Computed values

formula  symmetry  case  theory  remark  result
amorphous SiO2 surface with OH at an areal density of 4.1 nm⁻²  -  surface O atom (bonded to H and Si, and to Nb of the adsorbate; donating an H bond to O; 0.1 Å below the adsorbate-free surface's top heavy atom) beside intact adsorbed NbCl5, adsorbate coverage of 0.69 per nm²  r²SCAN on r²SCAN+rVV10 geometries  one small patch, and a learned potential made the glass; the surface is metastable, as it has a lower form  net Bader charge of the oxygen atom in the ground state -1.52 e; Bader charge of O with the core hole (hole charge included) -0.90 e
baddeleyite-type HfO2  -  O-O pair (O_{i}–O_{i}), charge -1, spin 1/2, about C1 symmetry, nucleus: O with 3 Hf at 2.03 to 2.11 Å and 1 O at 2.27 Å, 2.27 Å from the atom with the most spin  HSE06  this charge is never the stable one  isotropic hyperfine interaction with the oxygen-17 nucleus -2.67 MHz; electron–nuclear dipolar coupling constant T for ¹⁷O (A∥ = A_iso + 2T) -4.38 MHz; ¹⁷O nuclear quadrupole coupling e²Qq/h 2.22 MHz; asymmetry parameter of the electric-field-gradient (EFG) tensor 0.52; Voronoi spin population of the atom 0.022 electrons; s contribution to the site's PAW-sphere spin magnetisation 0.001 electrons
a-HfO2 between two TiN(001) contacts  -  Al on N's site (2.6 Å into the amorphous HfO2 from the electrode's outer plane; nearest its centre are Al at 0.0 Å, O at 1.8 Å and O at 1.9 Å) in a stack  PBEsol on r²SCAN geometries  atoms' shifts narrowly missed their lab check; one small model of the interface; the stack has a lower, rebuilt form; includes a wider rearrangement of the stack; atoms move off their sites  change in initial-state O 1s binding energy caused by the defect at one atom 1.8 Å from its centre 0.98 eV; initial-state O 1s binding-energy shift caused by the defect (one atom 1.9 Å from the defect's centre, the 4th highest in value of 4 sorts there) 0.51 eV; initial-state O 1s BE shift due to the defect for the atom with the 3rd highest of 4 distinct values 1.9 Å from its center 0.63 eV; initial-state contribution to the defect-induced O 1s binding-energy shift ΔEB of an individual atom 1.9 Å from the defect center (algebraically 2nd highest of 4 distinct shifts at that distance) 0.94 eV; defect-induced chemical shift of the oxygen 1s binding energy (initial state, one atom, highest value among 4 environments at 1.9 Å from the defect centre) 1.04 eV; change in initial-state Hf 4f binding energy caused by the defect at one atom 2.8 Å from its centre 0.27 eV
*SiH2F → *SiHF + *H over Mo(110)  -  -  rev-vdW-DF2  -  transition-state Si–H bond length for the bond being broken 1.86 Å; imaginary frequency of the transition state (magnitude, rigid slab) 373 cm^-1; q_Bader(ads) at the TS -0.63 e; ΔZPE‡ (forward) -0.03 eV
4H-SiC  P63mc  Co incorporated on the Si sublattice, Wyckoff 2b site, 4-fold coordinated by C, mean neighbour distance 1.89 Å  r²SCAN with HSE06 band edges  this method missed its lab check  highest thermodynamically stable charge state 1 e; lower end of the stable charge-state range -2 e
B-Ta2O5  -  Ir incorporated on the Ta sublattice  r²SCAN with HSE06 band edges  such peaks were too low in GaN  luminescence peak if a centre of charge 0 captures an electron radiatively 1.65 eV
the reaction SiBrCl3* → SiCl3* + Br* on Si-terminated C54-TiSi2(111)  -  -  harmonic transition-state theory on RPBE//rev-vdW-DF2  the reactant is unbound in this method, so this means little  decadic logarithm of the forward rate coefficient in s⁻¹ at 200 °C 5.1; decadic logarithm of the forward rate coefficient in s⁻¹ at 300 °C 6.4; decadic logarithm of the forward rate coefficient in s⁻¹ at 400 °C 7.3
pristine W(110)  -  reaction Hf(NMe2)4 → Hf(NMe2)3* + NMe2* (Hf(NMe2)4 = tetrakis(dimethylamido)hafnium) at a full inhibitor layer of butylphosphonic acid (bound by BuPO3H2 → PC4H10O3* + ½ H2; 5.4 per nm²), less one molecule per cell,, A = 1.48 nm², P = 10 Pa  transition-state theory on optB88-vdW//r²SCAN+rVV10  not checked against measurements; from a constrained structure, not a true saddle; the final products' energy is unknown; the inhibitors move aside, over an unknown barrier; the reference layer relaxed to a lower form; with estimated vibrations  log10(r_net / s⁻¹) per site at 150 °C, competing reactions neglected -100.6; log10(r_net / s⁻¹) per site at 250 °C, competing reactions neglected -82.7; log10(r_net / s⁻¹) per site at 350 °C, competing reactions neglected -70.5
non-crystalline InGaZnO4 formed by cooling at 270 kelvin per picosecond  -  Ga atom (bonded to 5 O; to 4 O without the defect; 3.85 Å from the defect) at an O vacancy (charge +2; the missing O was bonded to 2 In and 2 Zn; nearest metals Zn at 1.6 Å, Zn at 1.9 Å, In at 2.5 Å, In at 2.6 Å and Ga at 3.0 Å)  HSE06 on r²SCAN geometries  such values missed their lab check; a learned potential made the glass; includes a lasting rearrangement of the glass  C_Q(⁷¹Ga) -27.3 MHz
Si  -  substitutional Cl atom, charge +2, spin 1/2, about C2v symmetry, nucleus: Si with 3 Si at 2.33 to 2.35 Å and 1 Cl at 2.47 Å, 4.42 Å from the atom with the most spin, mean of 2 alike  HSE06  -  Voronoi spin population of the atom 0.070 electrons; s contribution to the site's PAW-sphere spin magnetisation 0.002 electrons; atomic p spin population ρp (PAW sphere) 0.025 electrons
isolated Ge⁰–I⁰ atom pair  -  different orbitals for different spins, lowest state found  scalar-relativistic PBE0  unlike r2SCAN's  net number of unpaired electrons at 0.7 Å 1
ZnO  -  F-vacancy pair (F_{O}–Vac_{Zn}), charge 0, spin 1/2, about C1 symmetry, nucleus: O with 3 Zn at 2.00 to 2.01 Å, with the most spin  HSE06  -  ¹⁷O HFC principal value Aii (lowest in magnitude) 69.9 MHz; ¹⁷O A-tensor eigenvalue of intermediate magnitude 70.1 MHz; largest-magnitude principal value of the ¹⁷O hyperfine tensor -305 MHz; core-polarization contribution to the ¹⁷O isotropic hyperfine coupling constant 108 MHz